Q: What does binary-encounter-Bethe (BEB) theory on G0W0 levels//ωB97X-D3(BJ) give for gaseous AlF2 (name: aluminium difluoride) (remark: this method missed its lab check)?
A: The total electron ionization (EI) cross-section maximum is 4.94 Å².

Task: estimate the binary-encounter-Bethe (BEB) theory on G0W0 levels//ωB97X-D3(BJ) result for gaseous Al(acac) (name: (acetylacetonato)aluminium) (remark: not checked against measurements).
Answer: electron-impact ionization rate constant (Maxwellian EEDF, Te = 2 eV) 1.3e-15 m³/s, electron-impact ionization rate constant (Maxwellian EEDF, Te = 3 eV) 7e-15 m³/s, electron-impact ionization rate constant (Maxwellian EEDF, Te = 5 eV) 3.3e-14 m³/s and electron-impact ionization rate constant (Maxwellian EEDF, Te = 10 eV) 1.4e-13 m³/s

Q: What does HISS give for a Si vacancy near the interface of SiO2 on Si0.75Ge0.25(110) strained to Si (6.7 Å into the Si0.75Ge0.25 from interface 1, at a site bonded to 2 Ge + 2 Si) (remark: one site in one model; one charge is only metastable; the same calculation in HSE06 missed its lab check)?
A: The +1/0 trap level above the Si0.75Ge0.25 valence band edge is -0.01 eV and the -2/-3 trap level above the Si0.75Ge0.25 valence band edge is 1.58 eV.

Q: What does r²SCAN give for Cl diffusion along the coincidence interface of Cu(111) with N-terminated wurtzite AlN(000-1) (13:9 coincidence cell, rotation angle 13.9°, AlN strained by -2.2% and -2.2%) (remark: this method missed its lab check; an idealized interface; the cell's two interfaces act on each other across the thin layer)?
A: The Em of the Cl–vacancy complex on Cu sites, ∥ [-101] is 1.17 eV, the Em of the Cl–vacancy complex on Cu sites, ∥ [1-21] is 1.17 eV, the Em of the Cl interstitial/interstitialcy along [-101] is 0.72 eV and the Em of the Cl interstitial/interstitialcy along [1-21] is 0.72 eV.

Task: estimate the r2SCAN on r2SCAN+rVV10 geometries result for a C atom (bonded to H, C and 2 Co) of intact adsorbed dicobalt hexacarbonyl tert-butylacetylene on bare monoclinic ZrO2(-111) (coverage 0.75 per nm²) (remark: at best metastable, as a reacted form is lower).
Answer: ground-state QTAIM charge of C -0.24 e

Q: What does LDA give for an α-In2Se3-type single layer of GaInSSe2 whose five atomic planes run Se, Ga, S, In, Se from the bottom up (relative to the polar form with its fourfold metal at the bottom, polarity-reversed form, own relaxed lattice) (remark: not checked against measurements)?
A: The ΔE relative to the polar phase is 475.75 meV per 5-atom cell.

Task: estimate the rev-vdW-DF2 on r2SCAN+rVV10 geometries result for one Kr atom in amorphous-phase MgAl2O4 (site of lowest insertion energy in one supercell, nearest atom of the unperturbed glass 1.63 Å from its center, tightest contact Kr–O 2.63 Å) (remark: not checked against measurements; a learned potential made the glass; bonds of the glass change).
Answer: energy of solution from the gas phase (negative if energetically favourable) 2.90 eV

Q: What does r2SCAN on HSE06 geometries give for a complex of Zr incorporated on the Hf sublattice and Y incorporated on the Hf sublattice in ferroelectric orthorhombic HfO2 (charge +1, spin 1, about C1 symmetry, nucleus: O with 2 Hf at 2.10 to 2.14 Å, 1 O at 2.31 Å and 1 Y at 2.37 Å, 4.39 Å from the atom with the most spin) (remark: the electron may be partly the host's own)?
A: The CQ(¹⁷O) is -8.24 MHz and the Voronoi atomic spin population ρ is 0.514 electrons.

Task: estimate the BEEF-vdW on rev-vdW-DF2 geometries result for an ordered monolayer of the amine C4H11N (R-NH2 → RNH2*, R = butyl) on bare β-Mo2N(001) (5.54 molecules per nm², 1 per cell) (remark: not checked against measurements; r2SCAN+rVV10's magnetism here may be an artefact; the uncoated surface has a lower, rebuilt form).
Answer: energy of reaction per attached molecule starting from the unfunctionalised substrate and the gas (negative if downhill) -0.88 eV

Task: estimate the r²SCAN result for interstitial Si at the perfect screw dislocation in Si (space group Fd-3m) (Burgers vector 1/2⟨110⟩, line along ⟨110⟩, core structure: glide set, reconstructed with a double period, one defect per 15.4 Å of line) (remark: this method missed its lab check; may include the metastable core's own relaxation; the clean core has a lower form).
Answer: defect–dislocation binding energy at EF = EV + 0.21 eV, positive for attraction 2.15 eV and defect–dislocation binding energy at EF = EV + 0.57 eV, positive for attraction 2.67 eV

Task: estimate the DD-PBE0 on HSE06 geometries result for Hg incorporated on the In sublattice in cubic In2O3 (charge 0, spin 1/2, on the In site with 6 O at a mean 2.19 Å, about C2 symmetry, nucleus: In with 6 O at 2.11 to 2.22 Å, 4.17 Å from the atom with the most spin, mean of 2 alike) (remark: the isotropic part lacks core polarization).
Answer: ¹¹⁵In isotropic hyperfine constant -23.3 MHz and ¹¹⁵In dipolar hyperfine coupling T (A∥ = A_iso + 2T) -0.48 MHz

Task: estimate the HSE06 ΔSCF on r2SCAN geometries result for a Zn atom (neighbours O at 1.97, 1.97 and 2.03 Å; H at 1.61 Å; nearest metal Zn at 2.76 Å; 1.61 Å from the defect) at interstitial H (charge -1; as H on metal; nearest metals Zn at 1.6 Å, Zn at 1.7 Å, Ga at 3.3 Å, Zn at 3.4 Å and Zn at 3.5 Å) in amorphous Ga-Zn-O with Ga:Zn = 1:5 (remark: not checked against measurements; a learned potential made the glass; usually not the lowest form at this charge; includes a lasting rearrangement of the glass; without the cell's charged background, about 0.2 eV higher per unit of positive charge).
Answer: Zn 2p binding energy relative to the average for zinc in the defect-free film 0.09 eV

Task: estimate the r²SCAN result for an O atom (bonded to 3 In; 3.37 Å from the defect) at interstitial H (charge -1; as a hydroxyl; nearest metals In at 2.4 Å, In at 2.7 Å, In at 2.8 Å, Ga at 2.9 Å and In at 3.4 Å) in amorphous In-Ga-Zn-O (In:Ga:Zn = 10:1:1) (remark: such values missed their lab check; a learned potential made the glass; the structure isn't a minimum in HSE06; it may ionize in a larger cell; metals trap two of the electrons, and in HSE06 such forms are almost never as stable as charge +1; includes a lasting rearrangement of the glass; the sign means little, as η is near 1).
Answer: ¹⁷O quadrupolar coupling constant C_Q 3.26 MHz and EFG asymmetry parameter η 0.98

Q: What does r2SCAN on r2SCAN+rVV10 geometries give for a free-standing (100) film of 6 cation layers cut from non-polar orthorhombic (Pbcn) Hf0.5Zr0.5O2 (indexed on a 4.9 × 5.7 × 5.2 Å cell, Hf and Zr in alternate planes, with 1 × (O replaced by NH) on each face per 30 Å² cell) (remark: not checked against measurements)?
A: The bulk energy of the parent phase with respect to monoclinic P21/c bulk is 107.4 meV per cation.

Task: estimate the HSE06 result for Ir incorporated on the In sublattice in zinc-blende InP (charge-state-specific ground-state geometry) (remark: the spin is unsure).
Answer: diagonal component of the isotropic elastic dipole tensor, P11 = P22 = P33 (charge state -1, EF at VBM, positive for lattice expansion) -6.6 eV

Task: estimate the PBEsol result for Fe5 cluster adsorbed on clean MgO(100) (adsorbed without reacting with the surface) (remark: the same calculation in r2SCAN+rVV10 missed its lab check; the flat form isn't level).
Answer: energy of the non-flat (heaped or upright) geometry referenced to the flat-lying geometry -1.74 eV